First-principles data

1. intermetallic AgAu₃Zn₂ (No. 65): r2SCAN colour CIELAB (L*) 90, colour CIELAB (a*) 3, colour CIELAB (b*) 12, colour CIELAB (C*) 12
2. ordered Rb₁.₅Na₀.₅CuP (No. 6): r2SCAN+rVV10 hole mass (at 4° from the normal to the ab plane) 2.6 m_e, hole mass (along b) 2.7 m_e, hole mass (at 4° from a) 9.4 m_e
3. RbZn₄AsP₂ (No. 123): r2SCAN nearest neighbours (Zn–P) 2.40 Å, nearest neighbours (Zn–As) 2.63 Å, nearest neighbours (Rb–P) 3.62 Å
4. KGaAsH (No. 156): r2SCAN field gradient Vzz (H) 0.81 ×10²¹ V/m², field gradient's asymmetry (H) 0.00, quadrupole coupling size (H) 0.056 MHz, highest NQR line (H) 0.042 MHz